DFT results

hybrid DFT (HSE06) gives the C–C complex (C_O–C_O) in α-alumina (R-3c) (lowest-energy configuration for each charge state) (remark: not checked against measurements) a relaxation volume (charge +1, Fermi level at the valence band top) of 10.0 Å³ and a relaxation volume (charge +1, Fermi level at the conduction band bottom) of 18.2 Å³.
DD-r²SCAN predicts that the Ga–Ga complex (Ga_Sn–Ga_Sn) in cassiterite (tin dioxide) (lowest-energy configuration for each charge state) (remark: the pair may not be bound; not checked against measurements) has a relaxation volume (charge -2, Fermi level at the valence band top) of -7.3 Å³, a relaxation volume (charge -2, Fermi level at the conduction band bottom) of -24.5 Å³, a slope of the formation energy with tensile biaxial strain in the (001) plane (charge -2, Fermi level at the valence band top) of 70 meV/% and a slope of the formation energy with tensile strain under uniaxial stress along [100] (charge -2, Fermi level at the valence band top) of 14 meV/%.
hybrid DFT (HSE06) predicts that the Ca–vacancy complex (Ca_Be–Vac_Be) in bromellite (beryllium oxide) (minimum-energy geometry along the jump path) (remark: a rival form or path lies close; not checked against measurements) has a relaxation volume (charge -2, Fermi level at the valence band top) of 20.1 Å³ and a relaxation volume (charge -2, Fermi level at the conduction band bottom) of 4.0 Å³.
hybrid DFT (HSE06) predicts that the Zr–vacancy complex (Zr_La–Vac_O) in hexagonal lanthanum oxide (lowest-energy configuration for each charge state) (remark: not checked against measurements) has a relaxation volume (charge +2, Fermi level at the valence band top) of -7.3 Å³ and a relaxation volume (charge +2, Fermi level at the conduction band bottom) of -5.6 Å³.
hybrid DFT (HSE06) gives the Ti–vacancy complex (Ti_Hf–Vac_O) in monoclinic hafnium oxide (P2₁/c) (lowest-energy configuration for each charge state) (remark: not checked against measurements) a relaxation volume (charge +2, Fermi level at the valence band top) of -4.6 Å³, a relaxation volume (charge +2, Fermi level at the conduction band bottom) of -4.5 Å³, a slope of the formation energy with tensile biaxial strain in the (001) plane (charge +2, Fermi level at the valence band top) of 121 meV/% and a slope of the formation energy with tensile strain under uniaxial stress along [100] (charge +2, Fermi level at the valence band top) of 66 meV/%.
hybrid DFT (HSE06) predicts that the Li–Sn complex (Li_Ga–Sn_Ga) in wurtzite gallium nitride (P6₃mc) (lowest-energy configuration for each charge state) (remark: the spin is unsure; not checked against measurements) has a relaxation volume (charge +1, Fermi level at the valence band top) of 9.4 Å³, a relaxation volume (charge +1, Fermi level at the conduction band bottom) of 15.5 Å³, a slope of the formation energy with tensile biaxial strain in the (001) plane (charge +1, Fermi level at the valence band top) of -208 meV/%, a slope of the formation energy with tensile strain under uniaxial stress along [100] (charge +1, Fermi level at the valence band top, minimum over orientations) of -74 meV/% and a slope of the formation energy with tensile strain under uniaxial stress along [100] (charge +1, Fermi level at the valence band top, maximum over orientations) of -63 meV/%.
DFT (r2SCAN) gives interstitial Br in Cu (Fm-3m) (most stable site, Br next to 6 Cu, host Cu displaced off the lattice sites) (remark: rough, from a coarse k-mesh) a relaxation volume of 34.6 Å³.
DD-r²SCAN gives Au on Ga's site in zinc-blende GaP (F-43m) (in its lowest form at each charge) (remark: the spin is unsure; not checked against measurements) a relaxation volume (charge 0) of 2.7 Å³, a slope of the formation energy with tensile biaxial strain in the (001) plane (charge 0, minimum over orientations) of -57 meV/%, a slope of the formation energy with tensile biaxial strain in the (001) plane (charge 0, maximum over orientations) of 2 meV/%, a slope of the formation energy with tensile strain under uniaxial stress along [110] (charge 0, minimum over orientations) of -68 meV/% and a slope of the formation energy with tensile strain under uniaxial stress along [110] (charge 0, maximum over orientations) of 12 meV/%.
DD-r²SCAN gives the As–As complex (As_Ge–As_Ge) in rutile germanium dioxide (lowest-energy configuration for each charge state) (remark: the pair may not be bound; not checked against measurements) a relaxation volume (charge +2, Fermi level at the valence band top) of -1.1 Å³, a relaxation volume (charge +2, Fermi level at the conduction band bottom) of 15.7 Å³, a slope of the formation energy with tensile biaxial strain in the (001) plane (charge +2, Fermi level at the valence band top) of -2 meV/% and a slope of the formation energy with tensile strain under uniaxial stress along [100] (charge +2, Fermi level at the valence band top) of -1 meV/%.
hybrid DFT (HSE06) predicts that Al on Si's site next to Be on Si's site in 4H-SiC (P63mc) (in its lowest form at each charge) (remark: the spin is unsure; not checked against measurements) has a relaxation volume (charge 0) of 3.1 Å³, a slope of the formation energy with tensile biaxial strain in the (001) plane (charge 0) of -60 meV/%, a slope of the formation energy with tensile strain under uniaxial stress along [100] (charge 0, minimum over orientations) of -55 meV/% and a slope of the formation energy with tensile strain under uniaxial stress along [100] (charge 0, maximum over orientations) of -8 meV/%.
DD-r²SCAN predicts that the F–Sc complex (F_O–Sc_Hf) in ordered Hf₀.₅Zr₀.₅O₂ (Pc) (alloy with ordered site occupancies, energetically preferred defect structure taken separately for each charge) (remark: not checked against measurements) has a relaxation volume (charge 0) of 0.3 Å³, a slope of the formation energy with tensile biaxial strain in the (001) plane (charge 0) of 9 meV/% and a slope of the formation energy with tensile strain under uniaxial stress along [100] (charge 0) of 4 meV/%.
hybrid DFT (HSE06) gives Na on Cu's site next to interstitial H in Cu2O (Pn-3m) (in its lowest form at each charge) (remark: energies and stresses disagree on it; not checked against measurements) a relaxation volume (charge +1, Fermi level at the valence band top) of 11.1 Å³ and a relaxation volume (charge +1, Fermi level at the conduction band bottom) of 15.0 Å³.
DFT (r2SCAN) gives the Au–F complex (Au_Si–Fᵢ) in diamond cubic silicon (lowest-energy configuration for each charge state) (remark: the spin is unsure) a relaxation volume (charge 0) of 16.1 Å³, a slope of the formation energy with tensile biaxial strain in the (001) plane (charge 0, minimum over orientations) of -127 meV/%, a slope of the formation energy with tensile biaxial strain in the (001) plane (charge 0, maximum over orientations) of -116 meV/%, a slope of the formation energy with tensile strain under uniaxial stress along [110] (charge 0, minimum over orientations) of -112 meV/% and a slope of the formation energy with tensile strain under uniaxial stress along [110] (charge 0, maximum over orientations) of -9 meV/%.
DFT (r2SCAN) predicts that a vacancy of F next to a vacancy of F in CaF2 (Fm-3m) (in its lowest form at each charge) (remark: not checked against measurements) has a relaxation volume (charge -1, Fermi level at the valence band top) of 8.8 Å³ and a relaxation volume (charge -1, Fermi level at the conduction band bottom) of -2.0 Å³.
DFT (r2SCAN) predicts that substitutional Se (Se_Ge) in diamond-cubic germanium (Fd-3m) (lowest-energy configuration for each charge state) has a relaxation volume (charge +1, Fermi level at the valence band top) of 11.9 Å³, a relaxation volume (charge +1, Fermi level at the conduction band bottom) of 19.4 Å³, a slope of the formation energy with tensile biaxial strain in the (001) plane (charge +1, Fermi level at the valence band top) of -70 meV/% and a slope of the formation energy with tensile strain under uniaxial stress along [110] (charge +1, Fermi level at the valence band top) of -34 meV/%.
hybrid DFT (HSE06) predicts that the F–Sn complex (F_O–Sn_Zn) in wurtzite zinc oxide (P6₃mc) (lowest-energy configuration for each charge state) (remark: the pair may not be bound; not checked against measurements) has a relaxation volume (charge +3, Fermi level at the valence band top) of 24.1 Å³, a relaxation volume (charge +3, Fermi level at the conduction band bottom) of 31.9 Å³, a slope of the formation energy with tensile biaxial strain in the (001) plane (charge +3, Fermi level at the valence band top) of -318 meV/% and a slope of the formation energy with tensile strain under uniaxial stress along [100] (charge +3, Fermi level at the valence band top) of -90 meV/%.
DD-r²SCAN gives B on Al's site next to S on N's site in wurtzite AlN (P63mc) (in its lowest form at each charge) (remark: not checked against measurements) a relaxation volume (charge -1, Fermi level at the valence band top) of 7.1 Å³, a relaxation volume (charge -1, Fermi level at the conduction band bottom) of 0.1 Å³, a slope of the formation energy with tensile biaxial strain in the (001) plane (charge -1, Fermi level at the valence band top) of -232 meV/%, a slope of the formation energy with tensile strain under uniaxial stress along [100] (charge -1, Fermi level at the valence band top, minimum over orientations) of -124 meV/% and a slope of the formation energy with tensile strain under uniaxial stress along [100] (charge -1, Fermi level at the valence band top, maximum over orientations) of 1 meV/%.
hybrid DFT (HSE06) predicts that the Be–Si complex (Be_Ga–Si_In) in CuAu-type In₀.₅Ga₀.₅As (alloy with ordered site occupancies, energetically preferred defect structure taken separately for each charge) (remark: not checked against measurements) has a relaxation volume (charge 0) of -29.1 Å³, a slope of the formation energy with tensile biaxial strain in the (001) plane (charge 0) of 105 meV/%, a slope of the formation energy with tensile strain under uniaxial stress along [100] of the tetragonal cell (charge 0, minimum over orientations) of 51 meV/% and a slope of the formation energy with tensile strain under uniaxial stress along [100] of the tetragonal cell (charge 0, maximum over orientations) of 52 meV/%.
DFT (r2SCAN) gives the Be–Mg complex (Be_B–Mg_B) in cubic boron nitride (lowest-energy configuration for each charge state) (remark: the pair may not be bound; not checked against measurements) a relaxation volume (charge -2, Fermi level at the valence band top) of 13.4 Å³, a relaxation volume (charge -2, Fermi level at the conduction band bottom) of 12.3 Å³, a slope of the formation energy with tensile biaxial strain in the (001) plane (charge -2, Fermi level at the valence band top, minimum over orientations) of -531 meV/%, a slope of the formation energy with tensile biaxial strain in the (001) plane (charge -2, Fermi level at the valence band top, maximum over orientations) of -480 meV/%, a slope of the formation energy with tensile strain under uniaxial stress along [110] (charge -2, Fermi level at the valence band top, minimum over orientations) of -276 meV/% and a slope of the formation energy with tensile strain under uniaxial stress along [110] (charge -2, Fermi level at the valence band top, maximum over orientations) of -220 meV/%.
DFT (r2SCAN) predicts that a Sn interstitial defect (Snᵢ) in B1 magnesium oxide (minimum-energy geometry along the jump path) (remark: not checked against measurements) has a relaxation volume (charge +4, Fermi level at the valence band top) of 37.4 Å³ and a relaxation volume (charge +4, Fermi level at the conduction band bottom) of 76.6 Å³.
DFT (r2SCAN) predicts that the P–Sn complex (P_In–Sn_In) in cubic indium phosphide (F-43m) (lowest-energy configuration for each charge state) (remark: the pair may not be bound) has a relaxation volume (charge +2, Fermi level at the valence band top) of -6.6 Å³, a relaxation volume (charge +2, Fermi level at the conduction band bottom) of 20.8 Å³, a slope of the formation energy with tensile biaxial strain in the (001) plane (charge +2, Fermi level at the valence band top, minimum over orientations) of 10 meV/%, a slope of the formation energy with tensile biaxial strain in the (001) plane (charge +2, Fermi level at the valence band top, maximum over orientations) of 33 meV/%, a slope of the formation energy with tensile strain under uniaxial stress along [110] (charge +2, Fermi level at the valence band top, minimum over orientations) of -32 meV/% and a slope of the formation energy with tensile strain under uniaxial stress along [110] (charge +2, Fermi level at the valence band top, maximum over orientations) of 44 meV/%.
RPBE predicts that the Pd–vacancy pair (Pd_Ta–Vac_Ta) in bcc tantalum (minimum-energy geometry along the jump path) (remark: the same calculation in PBEsol missed its lab check) has a relaxation volume of -11.8 Å³.
hybrid DFT (HSE06) predicts that Ge on Y's site next to N on O's site in cubic Y2O3 (Ia-3) (in its lowest form at each charge) (remark: not checked against measurements) has a relaxation volume (charge +1, Fermi level at the valence band top) of -8.0 Å³ and a relaxation volume (charge +1, Fermi level at the conduction band bottom) of -3.4 Å³.
DFT (r2SCAN) gives interstitial Cl in TiAlN2 (I41/amd) (another low site, Cl takes a site of N and pushes that atom out, Cl next to 3 Al and 3 Ti and 5 N, host N displaced off the lattice sites, 0.10 Å from the nearest ideal N site) (remark: rough, from a coarse k-mesh) a relaxation volume of 22.2 Å³.
DD-r²SCAN gives the As–Hf complex (As_Si–Hf_Si) in alpha-quartz silica (lowest-energy configuration for each charge state) (remark: not checked against measurements) a relaxation volume (charge +1, Fermi level at the valence band top) of 17.3 Å³, a relaxation volume (charge +1, Fermi level at the conduction band bottom) of 37.9 Å³, a slope of the formation energy with tensile biaxial strain in the (001) plane (charge +1, Fermi level at the valence band top) of -63 meV/%, a slope of the formation energy with tensile strain under uniaxial stress along [100] (charge +1, Fermi level at the valence band top, minimum over orientations) of -67 meV/% and a slope of the formation energy with tensile strain under uniaxial stress along [100] (charge +1, Fermi level at the valence band top, maximum over orientations) of 45 meV/%.
hybrid DFT (HSE06) predicts that the Fe–S complex (Fe_Ga–S_O) in monoclinic gallium oxide (lowest-energy configuration for each charge state) (remark: not checked against measurements) has a relaxation volume (charge 0) of 12.5 Å³.
DFT (r2SCAN) predicts that one F atom captured by the C monovacancy in orthorhombic dimolybdenum carbide (Pbcn) (F coordinated by 4 Mo and 2 C) (remark: rough, from a coarse k-mesh) has a relaxation volume of 5.5 Å³.
DD-r²SCAN predicts that the N–Y complex (N_O–Y_Ti) in anatase titanium dioxide (lowest-energy configuration for each charge state) (remark: not checked against measurements) has a relaxation volume (charge +1, Fermi level at the valence band top) of 21.3 Å³ and a relaxation volume (charge +1, Fermi level at the conduction band bottom) of 21.1 Å³.
DD-r²SCAN predicts that C on O's site next to Ga on Zr's site in monoclinic ZrO2 (P21/c) (in its lowest form at each charge) (remark: not checked against measurements) has a relaxation volume (charge -3, Fermi level at the valence band top) of 13.2 Å³, a relaxation volume (charge -3, Fermi level at the conduction band bottom) of 12.2 Å³, a slope of the formation energy with tensile biaxial strain in the (001) plane (charge -3, Fermi level at the valence band top) of -165 meV/% and a slope of the formation energy with tensile strain under uniaxial stress along [100] (charge -3, Fermi level at the valence band top) of -219 meV/%.
DD-r²SCAN predicts that a tellurium–zinc divacancy (Vac_Te–Vac_Zn) in cubic zinc telluride (lowest-energy configuration for each charge state) (remark: not checked against measurements) has a relaxation volume (charge -2, Fermi level at the valence band top) of -32.0 Å³, a relaxation volume (charge -2, Fermi level at the conduction band bottom) of -65.8 Å³, a slope of the formation energy with tensile biaxial strain in the (001) plane (charge -2, Fermi level at the valence band top, minimum over orientations) of 68 meV/%, a slope of the formation energy with tensile biaxial strain in the (001) plane (charge -2, Fermi level at the valence band top, maximum over orientations) of 141 meV/%, a slope of the formation energy with tensile strain under uniaxial stress along [110] (charge -2, Fermi level at the valence band top, minimum over orientations) of 29 meV/% and a slope of the formation energy with tensile strain under uniaxial stress along [110] (charge -2, Fermi level at the valence band top, maximum over orientations) of 103 meV/%.
DD-r²SCAN gives N on C's site next to S on C's site in C (Fd-3m) (in its lowest form at each charge) a relaxation volume (charge +1, Fermi level at the valence band top) of 9.3 Å³, a relaxation volume (charge +1, Fermi level at the conduction band bottom) of 10.2 Å³, a slope of the formation energy with tensile biaxial strain in the (001) plane (charge +1, Fermi level at the valence band top) of -486 meV/%, a slope of the formation energy with tensile strain under uniaxial stress along [110] (charge +1, Fermi level at the valence band top, minimum over orientations) of -351 meV/% and a slope of the formation energy with tensile strain under uniaxial stress along [110] (charge +1, Fermi level at the valence band top, maximum over orientations) of -131 meV/%.
hybrid DFT (HSE06) predicts that a Cr dopant on an Al site (Cr_Al) in rhombohedral lanthanum aluminate (R-3c) (lowest-energy configuration for each charge state) (remark: rough, as the host's stress is far from linear; not checked against measurements) has a relaxation volume (charge +2, Fermi level at the valence band top) of 1.4 Å³ and a relaxation volume (charge +2, Fermi level at the conduction band bottom) of -1.5 Å³.